Simulation summary

We ran optB88-vdW on rev-vdW-DF2 geometries on an ordered monolayer of the alcohol C4H10O (R-OH → RO* + H*, R = butyl, H* on a surface anion) on pristine AlN(10-10) (molecules packed at 3.24 per nm², 1 to a cell) (remark: not checked against measurements) and found that its energy of reaction per attached molecule starting from the unfunctionalised substrate and the gas (negative if downhill) is -3.81 eV.

When an F atom (bonded to 3 Rh of the surface) of the adsorbed product of the step WF6 → WF5* + F* on uncovered (111) face of rhodium (coverage 1.01 × 10¹⁴ cm⁻²) is calculated with r²SCAN ΔSCF on r²SCAN+rVV10 geometries (remark: its lab check passed, but had no case like this; the product may have lower forms), the BE(F 1s) relative to the Fermi edge with single-line experimental calibration is 682.61 eV.

We ran r²SCAN+rVV10 on a C atom (in C2H7N, which has no bond to the surface; bonded to 3 H and N; one of 2 alike) of reacted Hf(NMe2)4 (split into C6H19HfN3 (with H from the slab, on Hf and O) and C2H7N (with H from the slab, with no bond to the surface)) on hydroxylated m-HfO2(-111) termination (per nm²: 2.3 terminal OH, 2.3 μ-OH, 2.3 H2O) (coverage 0.76 × 10¹⁴ cm⁻²) (remark: other products may be lower) and found that its minimum C–H bond length is 1.09 Å, its longest C–H bond length is 1.10 Å, its d(C–N) is 1.46 Å and its z − z(top heavy atom of the adsorbate-free surface) is 2.3 Å.

We ran DFT-r2SCAN on a Ga atom (bonded to 4 O; 3.88 Å from the defect) at interstitial H (charge -1; as a hydroxyl; nearest metals Zn at 2.3 Å, Zn at 2.5 Å, Zn at 2.8 Å, Zn at 3.0 Å and Zn at 3.4 Å) in amorphous oxide of Ga and Zn in the atomic ratio 1:5 (remark: such values missed their lab check; a learned potential made the glass; metals trap two of the electrons, and in HSE06 such forms are almost never as stable as charge +1; includes a lasting rearrangement of the glass) and found that its gallium-71 quadrupolar coupling C_Q is -6.3 MHz and its electric-field-gradient (EFG) asymmetry η is 0.86.

We ran DFT-r2SCAN on an O atom (bonded to 2 In and 1 Ga; 3.79 Å from the defect) at an O vacancy holding one H (charge -1; as H on metal; the missing O was bonded to 1 In and 2 Ga; nearest metals Ga at 1.8 Å, In at 2.4 Å, Ga at 2.8 Å, In at 3.4 Å and Ga at 3.5 Å) in amorphous In-Ga-Zn oxide (In:Ga:Zn = 3:2:1) (remark: such values missed their lab check; a learned potential made the glass; it may ionize in a larger cell; metals trap two of the electrons, and in HSE06 such forms are almost never as stable as charge +1) and found that its ¹⁷O quadrupolar coupling constant C_Q is 4.17 MHz and its electric-field-gradient (EFG) asymmetry η is 0.16.

We ran harmonic transition-state theory on RPBE//rev-vdW-DF2 on the Si2Cl6* → 2 SiCl3* step on the Ni/Si-terminated NiSi(111) surface at a precoverage of 2.6 PF3 per nm² (1.16 nm² of surface per periodic cell) (remark: only an estimate, as no saddle converged; may be too fast, as any rise to the separated fragments isn't counted; further bonds break past the saddle; the reactant is unbound in this method, so this means little) and found that its log10 of the forward rate constant in s⁻¹ at 200 °C is -21.4, its log10 of the forward rate constant in s⁻¹ at 300 °C is -15.7 and its log10 of the forward rate constant in s⁻¹ at 400 °C is -11.6.

When a F dopant on an O site next to Si on the Hf site (F_O–Si_Hf) in HfSiO4 (I4_1/amd, No. 141) (charge -1, atom: O with 2 Si at 1.63 to 1.90 Å and 1 Hf at 2.23 Å, 1.9 Å from the defect) is calculated with HSE06 ΔSCF on r²SCAN geometries (remark: such values missed their lab check), the O 1s core-level binding energy shift from the defect-free crystal is -0.37 eV.

We ran rev-vdW-DF2 on the band of the symmetric As-H stretch of AsH2 bonded to Si (one mode per cell) at the reacting site after the step AsH3(g) → AsH2* + H* (at the two atoms of one dimer (bare Si and bare Si)) on clean Si0.75Ge0.25(001) with the 2×1 reconstruction (cell covering 2.4 square nanometres) (remark: the product may have lower forms) and found that its band position (harmonic approximation) is 2037 1/cm.

We ran LDA + Kubo-Greenwood on PBEsol geometries on a-Ni36Al54N10 (melt-quenched, frozen ions) (remark: the same calculation in r2SCAN missed its lab check on glasses; a learned potential made the glass) and found that its residual electrical resistivity is 180 micro-ohm cm.

When the reaction Si-N + HBr → Si-Br + H-N of one molecule with one Si-N bond in a-Hf2Si2O5N2 (at one 1.75 Å bond picked for a low transition state and as typical, with the attacked Si bonded to 2 O and 2 N, and the leaving N to 3 Si at angles of 110° and 120° to the bond) is calculated with PBE0-D3(BJ) on r²SCAN+rVV10 geometries (remark: the same calculation in r2SCAN+rVV10 missed its lab check on reaction energies; a learned potential made the glass; other bonds change too; the search is unsure in glasses with a metal; the attacked bond doesn't fully break), the ΔE_rxn (vs. free molecule + empty glass, negative = favourable) is 0.69 eV.

We ran DFT-r2SCAN on TiAl3 (I4/mmm, No. 139) (D0₂₂, ideal tension in [001], relaxed transverse and shear stresses) and found that its volume change at 15% tensile strain is 12.1 %, its volume change at 17.5% tensile strain is 14.4 % and its volume change at 20% tensile strain is 16.7 %.

When Co on Mo's site in Mo3Si (Pm-3n) (rich limits set by the pure elements or spontaneous vacancies, ignoring other compounds) is calculated with optB86b-vdW on r²SCAN geometries (remark: not checked against measurements), the defect formation energy of dissolved Co, Mo-rich chemical potentials, bulk Co reference is 1.08 eV and the defect formation energy of dissolved Co, Si-rich chemical potentials, bulk Co reference is 0.68 eV.

When CH3CH(CH3)NCCH2* → CH3C(CH3)NCCH2* + H* on Al/Cu-terminated η2-CuAl(001) (axes b < c < a) is calculated with r²SCAN+rVV10//rev-vdW-DF2 (remark: the same calculation in rev-vdW-DF2 missed its lab check), the transition-state energy relative to the adsorbed reactant is 1.00 eV and the E_TS relative to the gas-phase reactant is -1.79 eV.

When an interstitial Ir atom in normal-density a-SiO2 generated by bond switching (q = -1, midgap Fermi level, mean over the most stable site in each supercell) is calculated with PBEsol on r²SCAN geometries (remark: not checked against measurements; the glass is a bond-switching model), the solution energy relative to bulk Ir is 5.71 eV and the E_sol vs. isolated Ir atom is -2.66 eV.

When the reaction HCl(g) → HCl(surface, split or whole) on hydroxylated monoclinic ZrO2(001), with 7.5 bridging OH per nm², after adsorbing 0.9 HCl per nm² (1.07 nm² cell) is calculated with r²SCAN+rVV10 (remark: not checked against measurements), the ΔE_r averaged over coverage from 0 to this value is -1.59 eV.

We ran RPBE//rev-vdW-DF2 on AlI3 adsorbed on (110)-oriented, Al/Co-terminated CoAl after predeposition of 14.3 Al atoms per nm² (0.91 nm² of surface per periodic cell) (remark: the same calculation in rev-vdW-DF2 missed its lab check on clean surfaces) and found that its E_ads (negative if bound) is -1.88 eV.

When one CH4 molecule in amorphous GeSe2 (at one cell's bottleneck, in a ring of 10 Ge and 10 Se atoms, centred 2.56 Å from the nearest atom of the undisturbed glass, closest contact H to Se 2.61 Å) is calculated with r²SCAN+rVV10 (remark: a learned potential made the glass), the hop length d over the migration barrier is 6.2 Å, the Δr_max of the glass atoms (initial to final state of the jump) is 0.3 Å, the hopping barrier for that one jump from its shallower minimum, using coarser settings is 0.72 eV and the energy barrier for that single jump from its lower-energy side at coarser settings is 0.72 eV.

We ran ωB97M-V/C-PCM//B3LYP-D4 on the aqueous-phase hydrolysis of the Ga-O linkage by H3O⁺ in the Ga(OH)F(H2O)-OGa(OH)2(H2O) cluster representing Ga2O3 (extra explicit H2O: 3, etchant: 1 mol/L, reaction type: hydrolysis) (remark: this method missed its lab check; includes the metal's uptake of water; the metal may hold too few waters; forms with a further bridge, which can be much lower, were left out) and found that its Gibbs free energy of the reactant complex relative to the separated reactants at 25 °C is -50.0 kJ/mol, its ΔG‡ (Ga–O cleavage, 25 °C, vs. separated reactants) is 16.3 kJ/mol and its Gibbs free energy change from the separated reactants to the product complex at 25 °C is -37.1 kJ/mol.

We ran LAK with a full core hole on r²SCAN geometries on an O atom (neighbours Zn at 2.04 Å (which has 5 O), In at 2.10 Å (5 O), In at 2.18 Å (5 O), In at 2.28 Å (5 O); 2.36 Å from the defect) at an O vacancy (charge +2; the missing O was bonded to 4 In; nearest metals In at 2.3 Å, In at 2.4 Å, In at 2.5 Å, In at 2.6 Å and Ga at 3.5 Å) in amorphous multicomponent oxide with In, Ga and Zn cations in a mole ratio of 3:1:2 (1 eV line broadening, absolute energy scale set by the measured peak of ZnO) (remark: such values missed their lab check; a learned potential made the glass) and found that its oxygen K-edge absorption peak energy (5th of 5 peaks) is 545.7 eV.

When the ligand transfer F* + Zn(CH3)2 → CH3* + ZnF(CH3), which hands CH3 to a top Hf atom (originally bonded to 6 F) on amorphous HfF4 (simulation cell with a 1.39 nm² cross-section parallel to the surface) is calculated with HSE06-D3(BJ)//r²SCAN+rVV10 (remark: not checked against measurements; one site of one small amorphous model), the E_ads before reaction (negative = bound) is -0.63 eV, the energy change of reaction, separated reactants to products after desorption is 1.11 eV, the ΔE from separated reactants to adsorbed products, prior to desorption is -0.63 eV and the ΔE_des of the gaseous product is 1.75 eV.

We ran HSE06 on r²SCAN+rVV10 geometries on polar orthorhombic (Pca21) Hf0.5Zr0.5O2 with uncompensated vacancies on 1.56% of the O sites ((111) film at -2% biaxial strain, one quasi-random Hf16Zr16O63 cell, uniform polarization reversal through the tetragonal structure) and found that its calculated energy band gap (at the transition state) is 2.4 eV.

When Li on Zn's site next to Mg on Zn's site in InGaZnO4 (P2/m) (Ga and Zn ordered in rows, charge 0, spin 1/2, about C1 symmetry, nucleus: Li with 4 O at 1.94 to 2.03 Å, part of the defect, 2.03 Å from the atom with the most spin) is calculated with PBEsol on HSE06 geometries, the a_iso(⁷Li) is -2.01 MHz, the axial component b of the ⁷Li hyperfine tensor (A∥ = A_iso + 2b) is 1.51 MHz, the ⁷Li quadrupolar coupling constant C_Q is -0.08 MHz and the Voronoi spin population of the atom is -0.003 electrons.

When an In atom (bonded to 6 O; 4.00 Å from the defect) at an O vacancy with one H 3.2 Å away (charge -1; as H on metal; the missing O was bonded to 4 Zn; the metals nearest to the vacant site are Zn at 1.5 Å, Zn at 1.6 Å, Zn at 2.0 Å, Zn at 2.7 Å and Zn at 3.2 Å) in amorphous oxide of In and Zn in the atomic ratio 1:3 is calculated with DFT-r2SCAN (remark: not checked against measurements; a learned potential made the glass; it may ionize in a larger cell; metals trap two of the electrons, and in HSE06 such forms are almost never as stable as charge +1; without the cell's charged background, about 0.2 eV higher per unit of positive charge; with the core hole its sign may differ), the initial-state chemical shift of the In 1s binding energy from its mean in the defect-free film is 0.11 eV and the initial-state indium 1s core-electron binding energy minus that of the same atom without the defect is 0.02 eV.

When polar orthorhombic (Pca21) HfO2 with Eu on 6.25% of the cation sites and compensating vacancies on 1.56% of the O sites (stress-free, one quasi-random Hf30Eu2O63 cell, lowest unconstrained path found for polarization reversal in 32 formula units) is calculated with r²SCAN+rVV10 (remark: 4f levels left out), the cell volume per cation at the saddle point is 33.26 Å³ and the calculated energy band gap (at the transition state) is 4.0 eV.